Simulation summary

Formula  Symmetry  Case  Method  Result
K₂BiSbS₂Te₂  Pm  superlattice period 1 + 1  MACE-MPA-0 (machine-learned potential)  bulk elastic modulus 23 GPa
CoIr2Si2  P-3m1  -  r2SCAN+rVV10  formation energy -0.57 eV atom⁻¹